Computed values

Formula  Functional  Remark  Log10 of the forward rate constant in s⁻¹ (200 °C)  Log10 of the forward rate constant in s⁻¹ (300 °C)  Log10 of the forward rate constant in s⁻¹ (400 °C)  Log10 of the backward rate constant in s⁻¹ (300 °C, per site at unit coverages)  Log10 of the reaction probability per collision from the gas (300 °C)
the reaction CH2CHCHCH2* → CH2CHCCH2* + H* on Ru(10-15)  harmonic transition-state theory on rev-vdW-DF2  this method missed its lab check on barriers  4.8  6.2  7.2  7.5  0.0